Calculated properties

| Compound | Space group | Case | Functional | Remark | Surface energy [J/m²] |
|---|---|---|---|---|---|
| HfTaN2 | P-6m2 | (11-20) surface plane, 7.5 Å film | LDA | doubtful: it includes the strain energy of another functional's geometry | 3.17 |